Computed values

With r2SCAN+rVV10, we obtain for As substituting for S in Cd2Hg2SSe3 (space group P3m1) (1 in 4) a computed gap between filled and empty levels of 0.000 eV.

With DFT-PBEsol, we obtain for Mo substituting for Sn in kesterite-type CZTSe (1 out of 4) a computed gap between filled and empty levels of 0.000 eV.

With DFT-r2SCAN, we obtain for Au substituting for Hg (next to 1 Se and 3 Te) in Cd4 Hg2 Se3 Te3 (space group #156) (1 out of 6) (remark: doubtful: the moment doesn't fit the electron count, so bands are partly filled on this k-mesh) a computed gap between filled and empty levels of 0.000 eV.

Calculations on Al substituting for In (site 2 of 2) in As2 Ga1 In3 Sb2 (space group #25) (1 out of 12) with N12 yield a computed gap between filled and empty levels of 0.000 eV.

Calculations on Ir substituting for Nb in GdNbO₄ (gadolinium niobate) (space group #15) (1 out of 4) with DFT-HSE06 yield a computed gap between filled and empty levels of 1.571 eV, a net spin moment of the cell of 30 μB and a largest spin moment on one atom of 6.944 μB.

With DFT-HSE06, we obtain for Si substituting for Tl in K1 Te5 Tl1 (space group #8) (1 out of 4) a computed gap between filled and empty levels of 0.000 eV.

With DFT-PBEsol, we obtain for N substituting for C in C1 Ge2 Si7 (space group #44) (1 out of 5) a computed gap between filled and empty levels of 0.000 eV.

Calculations on As substituting for Pd in pyrite-type PdN2 (space group Pa-3) (25% As) with DFT-HSE06 (remark: doubtful: a missing or small moment may come from starting with too little spin, or none) yield a computed gap between filled and empty levels of 0.000 eV.